Calculated properties

formula & symmetry & case & functional & remark & net spin moment [μB per atom] \\
\hline
cubic Cs$_2$NaFeCl$_6$ & - & (110) slab, thickness t = 10.9 Å & HISS & - & 0.50 \\
MoGaO$_3$ & C2/c, #15 & - & DFT (r2SCAN) & not the ground state & 0.60 \\
FeIn2Se4 & I-42m & (101) surface, 15.4 Å film & r2SCAN+rVV10 & - & 0.57 \\
FePd$_2$O$_6$ & P$\bar{3}$1m, #162 & 2D sheet, 1 monolayer & r2SCAN+rVV10 & doubtful & 0.44 \\